1. amorphous InGaZnO4 of low density (5.53 g/cm³), In atom (bonded to 6 O; 3.49 Å from the defect) at an O vacancy (charge 0; the missing O was bonded to 2 In and 1 Ga; nearest metals In at 1.5 Å, Ga at 1.7 Å, In at 2.5 Å, Zn at 3.2 Å and In at 3.5 Å): r²SCAN (remark: not checked against measurements; a learned potential made the glass; with the core hole its sign may differ) initial-state ΔBE(In 1s) vs. the In mean in the defect-free film -0.20 eV, initial-state In 1s core-level binding energy shift relative to the same atom in the defect-free structure -0.12 eV
2. amorphous InGaZnO_x (In/Ga/Zn molar ratio 4/2/3), In atom (neighbours O at 2.07, 2.12, 2.18 and 2.19 Å; H at 1.78 Å; nearest metal Zn at 3.20 Å; 1.78 Å from the defect) at interstitial H (charge -1; as H on metal; nearest metals In at 1.8 Å, Zn at 1.8 Å, Ga at 2.8 Å, In at 2.9 Å and Zn at 3.0 Å): r²SCAN (remark: not checked against measurements; a learned potential made the glass; usually not the lowest form at this charge; without the cell's charged background, about 0.2 eV higher per unit of positive charge; with the core hole its sign may differ) initial-state ΔBE(In 1s) vs. the In mean in the defect-free film 0.08 eV, initial-state In 1s core-level binding energy shift relative to the same atom in the defect-free structure -0.20 eV